1. Ir(111) with 1.0×10¹⁴ F/cm² on its terrace, etch step *IrF3 + *F → IrF4(g) (the Ir is an adatom, and takes F from the terrace), lateral cell area of 1.02 nm²: rev-vdW-DF2//r²SCAN+rVV10 (remark: not checked against measurements; a higher saddle may lie on the way; a structure isn't fully relaxed) activation energy 0.81 eV, reverse activation barrier relative to the adsorbed products 0.26 eV
2. clean W(110), reaction SiH4 → SiH3* + H* (dissociative adsorption), 1.13 nm² slab cell: RPBE//r²SCAN+rVV10 (remark: r2SCAN+rVV10 missed its lab check on barriers) transition-state energy relative to the adsorbed state 0.03 eV, transition state energy with respect to the isolated reactants -2.03 eV, reverse activation energy 0.35 eV
3. hydroxylated monoclinic ZrO2(-111), with 2.3 terminal OH, 2.3 bridging OH and 2.3 H2O per nm², reaction O-H* + GaMe3 → O-GaMe2* + CH4 (first ligand exchange), 1.33 nm² cell: RPBE//r²SCAN+rVV10 (remark: r2SCAN+rVV10 missed its lab check on barriers; other bonds change too) transition-state energy relative to the adsorbed state 0.50 eV, ΔE‡_overall, largest rise from any state to a subsequent one, desorption step included 0.77 eV
4. beta-Si₃N₄ (0001) surface bearing 6.0 NH₂ and 6.0 NH per nm², etch step (*N)Si(OH)3 + H2O(g) → *NH + Si(OH)4(g) (H2O breaking the last Si-N back bond; once the site has reacted with 2 H2O), lateral cell area of 1.50 nm²: r²SCAN+rVV10 (remark: this method missed its lab check on barriers) ΔE‡ relative to the adsorbed state 1.70 eV, TS energy relative to separated reactants 1.11 eV, reverse activation barrier relative to the adsorbed products 2.43 eV
5. otherwise H-covered Si(110), reaction SiH2Cl2(g) → SiHCl2* + H* (dissociative adsorption) at two bonded surface atoms (bare Si and bare Si), 1.25 nm² cell: HSE06-D3(BJ)//r²SCAN+rVV10 with a ωB97M-V cluster correction (remark: r2SCAN+rVV10 missed its lab check on barriers) transition-state energy relative to the adsorbed state 0.40 eV, transition state energy with respect to the isolated reactants -0.07 eV, reverse activation energy 2.42 eV, overall activation energy, largest rise from any state to a later one 0.40 eV
6. otherwise H-covered 4H-SiC(000-1) with bilayer steps, reaction GeH4(g) → GeH3* + H* (dissociative adsorption; GeH3 goes to the C atom and H to the Si atom) at an atom of a step's edge and a top atom bonded to it (bare Si and bare C), 2.62 nm² cell: HSE06-D3(BJ)//r²SCAN+rVV10 (remark: r2SCAN+rVV10 missed its lab check on barriers) transition-state energy relative to the adsorbed state 0.30 eV, transition state energy with respect to the isolated reactants -0.21 eV, reverse activation energy 2.88 eV, overall activation energy, largest rise from any state to a later one 0.30 eV
7. α-AlF₃(011̄2), six-coordinated site, ligand transfer F* + CCl4 → Cl* + CFCl3, which hands Cl to a top Al atom (originally bonded to 6 F), lateral cell area of 1.92 nm²: ωB97M-V//r²SCAN+rVV10 (remark: r2SCAN+rVV10 missed its lab check on barriers; a higher saddle may lie on the way; the barrier may be largely the molecule's release from another site; the saddle may be that of another motion) ΔE‡ relative to the adsorbed state 0.79 eV, TS energy relative to separated reactants 0.17 eV, activation energy of the reverse reaction, measured from an intermediate 0.71 eV, max_(i<j) (Ej − Ei) along the reaction path, including desorption 0.79 eV
8. bare tetragonal W2N(001), of the β-Mo2N type, reaction H2 → H* + H* (with one H going to the surface's N), lateral cell area: 1.46 nm²: rev-vdW-DF2//r²SCAN+rVV10 (remark: r2SCAN+rVV10 missed its lab check on barriers; its electronic state is in doubt; the adsorbed molecule has a nearly broken bond; the slab has a lower form) ΔE‡ (from the adsorbed state) 1.26 eV
9. amorphous SiO₂ with a surface OH concentration of 4.1 × 10¹⁴ cm⁻², etch step (*O)Si(OH)3 + H3PO4(g) → *OH + Si(OH)3(OPO(OH)2)(g) (H3PO4 breaking the last Si-O back bond; once the site has reacted with 2 H2O), reaction site: Si, initial bonds to O: 1.61, 1.61, 1.63 and 1.65 Å, bond broken: 1.63 Å, cell area: 1.45 nm²: HSE06-D3(BJ)//r²SCAN+rVV10 (remark: r2SCAN+rVV10 missed its lab check on barriers; a higher saddle may lie on the way; one patch of a glass that a learned potential made; one site of one small amorphous model; the surface is metastable, as it has a lower form) intrinsic activation barrier (referenced to the adsorbed reactants) 1.98 eV, barrier height relative to the separated reactants 0.38 eV, Ea,rev (from adsorbed products) 1.17 eV, ΔE_overall (maximum of later-state minus earlier-state energy, incl. desorption) 2.07 eV
10. otherwise clean Si(001)-(2×1) with all first-layer atoms being Ge, reaction AsH2* → AsH* + H* (decomposition of an adsorbed fragment; the group's H moves to a surface Ge atom that is three or more bonds from its site, and its As atom bonds to a surface Ge atom that is two bonds from its site) at the two atoms of one dimer (Ge-AsH2 and Ge-H), 2.36 nm² slab cell: RPBE//r²SCAN+rVV10 (remark: r2SCAN+rVV10 missed its lab check on barriers; a lower path may exist; other bonds change too; the saddle covers only part of the step) activation energy 1.99 eV
11. hydroxylated monoclinic HfO₂ (1̄11) surface with 2.3 terminal OH/nm² and 2.3 bridging OH/nm², etch step *Hf + *OH + HBr(g) → *Hf-Br + H2O(g) (HBr turning OH into H2O), lateral cell area of 1.31 nm²: r²SCAN+rVV10 (remark: not checked against measurements; no saddle was found; the barrier from the intact adsorbed state is unknown) barrier height measured from the initial state of the reaction path 0.00 eV, max_(i<j) (Ej − Ei) along the reaction path, including desorption 1.25 eV
12. strained Si₀.₇₅Ge₀.₂₅(001)-(2×1):Cl, lattice-matched in plane to Si (strain −1.0%), reaction SiH4(g) + Cl* → H* + SiH3Cl(g) (exchange with a surface group; the two bonds swap partners) at a surface Si atom, 2.36 nm² slab cell: rev-vdW-DF2//r²SCAN+rVV10 (remark: not checked against measurements; one random arrangement of the alloy) transition-state energy relative to the adsorbed state 1.46 eV, transition state energy with respect to the isolated reactants 1.34 eV, Ea,rev (from adsorbed products) 1.26 eV
13. otherwise adsorbate-free Si(001) 2×1 surface with one P atom in the subsurface directly under the adsorption site, reaction GeH3* → GeH2* + H* (decomposition of an adsorbed fragment; the group's H moves to a surface Si atom that is three or more bonds from its site, and its Ge atom bonds to a surface Si atom that is two bonds from its site) at the two atoms of one dimer (Si-GeH3 and Si-H), 2.36 nm² slab cell: RPBE//r²SCAN+rVV10 (remark: r2SCAN+rVV10 missed its lab check on barriers; a bare dimer is flat rather than buckled in some state; its electronic state is in doubt) activation energy 0.82 eV, reverse activation energy 1.61 eV
14. hydroxylated β-Ga₂O₃(010) surface (5.8 terminal OH nm⁻², 5.8 bridging OH nm⁻²), reaction O-H* + InCp → O-In* + CpH (first ligand exchange), 1.37 nm² slab cell: HSE06-D3(BJ)//r²SCAN+rVV10 (remark: r2SCAN+rVV10 missed its lab check on barriers) transition-state energy relative to the adsorbed state 0.67 eV, transition state energy with respect to the isolated reactants -0.05 eV, Ea,rev (from adsorbed products) 0.91 eV, ΔE‡_overall, largest rise from any state to a subsequent one, desorption step included 0.67 eV
15. clean Mo(110), reaction TiCl2* → TiCl* + Cl* (further dissociation; following TiCl4 → TiCl3* + Cl* and then TiCl3* → TiCl2* + Cl*; the grafted Ti is bonded to four Mo of the surface), 1.12 nm² slab cell: rev-vdW-DF2//r²SCAN+rVV10 (remark: not checked against measurements) forward barrier from the beginning of the reaction path 0.39 eV, reverse activation energy 0.00 eV
16. fivefold site on the (011̄2) surface of GaF₃, ligand transfer F* + SiCl4 → Cl* + SiFCl3, which hands Cl to a top Ga atom (originally bonded to 5 F), lateral cell area of 2.01 nm²: ωB97M-V//r²SCAN+rVV10 (remark: r2SCAN+rVV10 missed its lab check on barriers) ΔE‡ relative to the adsorbed state 0.34 eV, TS energy relative to separated reactants -0.35 eV, reverse activation barrier relative to the adsorbed products 0.77 eV, max_(i<j) (Ej − Ei) along the reaction path, including desorption 0.52 eV
17. hydroxylated alpha-Al₂O₃ (0001) surface with 15.3 bridging OH groups per square nanometre, reaction O-SiMe3* + H2O → O-H* + SiMe3(OH) (inhibitor's displacement; following O-H* + SiMe3(NMe2) → O-SiMe3* + HNMe2; the grafted Si is bonded to one O of the surface), 1.37 nm² slab cell: ωB97M-V//r²SCAN+rVV10 (remark: not checked against measurements; other bonds change too; the saddle covers only part of the step) transition-state energy relative to the adsorbed state 2.11 eV, transition state energy with respect to the isolated reactants 1.49 eV, Ea,rev (from adsorbed products) 2.10 eV
18. GaN (112̄0) surface, otherwise clean, reaction CH3* → CH2* + H* (decomposition of an adsorbed fragment; the group's H moves to a surface N atom that is three or more bonds from its site, and its C atom bonds to a surface Ga atom that is two bonds from its site) at two bonded surface atoms (Ga-CH3 and N-H), 1.14 nm² slab cell: RPBE//r²SCAN+rVV10 (remark: r2SCAN+rVV10 missed its lab check on barriers; a structure isn't fully relaxed) activation energy 2.18 eV, reverse activation energy 0.61 eV
19. clean Pt(111) surface, reaction Hf(OtBu)4 → Hf(OtBu)3* + OtBu* (Hf(OtBu)4 = tetrakis(tert-butoxo)hafnium), lateral cell area: 1.67 nm²: rev-vdW-DF2//r²SCAN+rVV10 (remark: r2SCAN+rVV10 missed its lab check on barriers; its electronic state is in doubt; the saddle may be that of another motion) ΔE‡ (from the adsorbed state) 0.82 eV, TS energy relative to separated reactants -1.12 eV
20. clean TiN(100), reaction [C4H7O]* + Mo(PhEt)2 → [C4H7O]Mo(PhEt)* + PhEt (Mo(PhEt)2 = bis(ethylbenzene)molybdenum) at a full inhibitor layer of butanal (bound by butanal → C4H7O* + ½ H2; 5.6 per nm²), lateral cell area: 1.78 nm²: rev-vdW-DF2//r²SCAN+rVV10 (remark: not checked against measurements; a higher saddle may lie on the way; from a constrained structure, not a true saddle; its electronic state is in doubt) ΔE‡ (from the adsorbed state) 4.93 eV
21. clean Ru(0001) surface, reaction NiCp2 → C10H9Ni* + H* (by C-H scission; NiCp2 = bis(cyclopentadienyl)nickel), lateral cell area: 1.01 nm²: r²SCAN+rVV10 (remark: this method missed its lab check on barriers; crowded by its periodic images; the adsorbed molecule has a nearly broken bond) ΔE‡ (from the adsorbed state) 0.23 eV
22. H-terminated Ge(111) (one H per surface Ge atom), etch step (*Ge)SiHF2 + H2O(g) → *GeH + SiHF2(OH)(g) (H2O breaking the last Si-Ge back bond), periodic slab with a lateral area of 1.25 nm²: HSE06-D3(BJ)//r²SCAN+rVV10 (remark: r2SCAN+rVV10 missed its lab check on barriers) intrinsic activation barrier (referenced to the adsorbed reactants) 1.15 eV, barrier height relative to the separated reactants 0.94 eV, Ea,rev (from adsorbed products) 1.86 eV, ΔE_overall (maximum of later-state minus earlier-state energy, incl. desorption) 1.15 eV
23. bare C54-TiSi2(001), reaction Hf(OiPr)4 → C12H27HfO4* + H* (by C-H scission; Hf(OiPr)4 = tetraisopropoxohafnium), 1.57 nm² cell: RPBE//r²SCAN+rVV10 (remark: r2SCAN+rVV10 missed its lab check on barriers; includes a rearrangement of the surface; the slab has a lower form) ΔE‡ (from the adsorbed state) 1.22 eV
24. hydroxylated hexagonal La₂O₃(0001) (10.0 OH nm⁻²), reaction O-H* + Hf(NEtMe)4 → O-Hf(NEtMe)3* + HNEtMe (first ligand exchange), 1.20 nm² slab cell: ωB97M-V//r²SCAN+rVV10 (remark: r2SCAN+rVV10 missed its lab check on barriers; crowded by its periodic images) transition-state energy relative to the adsorbed state 0.39 eV, transition state energy with respect to the isolated reactants -1.68 eV, Ea,rev (from adsorbed products) 1.16 eV
25. CoCl₂(101̄4) facet, ligand transfer Cl* + HCOOH → HCOO* + HCl, which hands HCOO to a top Co atom (originally bonded to 5 Cl), lateral cell area of 1.49 nm²: r²SCAN+rVV10 (remark: this method missed its lab check on barriers) ΔE‡ relative to the adsorbed state 0.95 eV, TS energy relative to separated reactants 0.04 eV, reverse activation barrier relative to the adsorbed products 0.05 eV, max_(i<j) (Ej − Ei) along the reaction path, including desorption 1.24 eV
26. clean Si(001)-(2×1) surface with one Sn substituted just below the reaction site, reaction SiH3CH3(g) → SiH2CH3* + H* (dissociative adsorption) at the two atoms of one dimer (bare Si and bare Si), 2.36 nm² slab cell: RPBE//r²SCAN+rVV10 (remark: r2SCAN+rVV10 missed its lab check on barriers) transition-state energy relative to the adsorbed state 0.20 eV, transition state energy with respect to the isolated reactants 0.28 eV, reverse activation energy 1.91 eV, overall activation energy, largest rise from any state to a later one 0.28 eV
27. a-InGaZnO₄ surface, OH coverage 6.9 nm⁻², reaction O-H* + O-WF5* → (O)2WF4* + HF (later ligand exchange; following O-H* + WF6 → O-WF5* + HF; the grafted W is bonded to one O and one OH of the surface), 1.16 nm² slab cell: rev-vdW-DF2//r²SCAN+rVV10 (remark: r2SCAN+rVV10 missed its lab check on barriers; one patch of a glass that a learned potential made) activation energy 0.81 eV, Ea,rev (from adsorbed products) 0.81 eV
28. amorphous TiO₂ with 4.1×10¹⁴ OH/cm², reaction O-H* + Ru(C6H6)(chd) → O-Ru(chd)(C6H6·H)* (Ru(C6H6)(chd) = (benzene)(1,3-cyclohexadiene)ruthenium), lateral cell area: 1.46 nm²: optB88-vdW//r²SCAN+rVV10 (remark: r2SCAN+rVV10 missed its lab check on barriers; a lower path may exist; one patch of a glass that a learned potential made) ΔE‡ (from the adsorbed state) 1.21 eV, TS energy relative to separated reactants -0.07 eV
29. amorphous Si₂N₂O network, reaction Si-N + HBr → Si-Br + H-N of one molecule with one Si-N bond, reaction at the bond whose TS lies lowest of those examined: PBE0-D3(BJ) on r²SCAN+rVV10 geometries (remark: barely checked against measurements; a learned potential made the glass; probably about 0.2 eV too low, to judge by coupled cluster on molecules; the molecule may have easier ways to react; the attacked bond doesn't fully break) activation energy relative to the molecule's lowest-energy state next to the bond 0.25 eV
30. fluorosilicate glass (SiOF) with 7% F (modelled as Si36F8O68), reaction Si-O + NH3 → Si-NH2 + H-O of one molecule with one Si-O bond, mean over 3 typical bonds: r²SCAN on r²SCAN+rVV10 geometries (remark: barely checked against measurements; the glass is a bond-switching model; probably about 0.2 eV too low, to judge by coupled cluster on molecules; at some sites it includes the molecule's move from another atom, where it may react more easily) activation energy relative to the molecule's lowest-energy state next to the bond 1.88 eV
31. GaP(001) 2×2 surface under H coverage, reaction Ga(CH3)3(g) + H* → Ga(CH3)2* + CH4(g) (exchange with a surface group; the molecule's C atom bonds to the surface group's H atom, and the rest of the molecule stays on the surface) at a surface P atom, one hydrogen bonded to each dimer, in-plane cell area 1.18 nm²: r²SCAN+rVV10 (remark: not checked against measurements) transition-state energy relative to the adsorbed state 1.12 eV, transition state energy with respect to the isolated reactants 0.22 eV, Ea,rev (from adsorbed products) 1.22 eV, ΔE‡_overall, largest rise from any state to a subsequent one, desorption step included 1.12 eV
32. clean (110) surface of InP, reaction Zn(CH3)2(g) → ZnCH3* + CH3* (dissociative adsorption; ZnCH3 goes to the P atom and CH3 to the In atom) at two top atoms that surface each other across a trough (bare In and bare P), 1.47 nm² slab cell: RPBE//r²SCAN+rVV10 (remark: r2SCAN+rVV10 missed its lab check on barriers) transition-state energy relative to the adsorbed state -0.16 eV, transition state energy with respect to the isolated reactants 0.15 eV, reverse activation energy 0.19 eV, overall activation energy, largest rise from any state to a later one 0.31 eV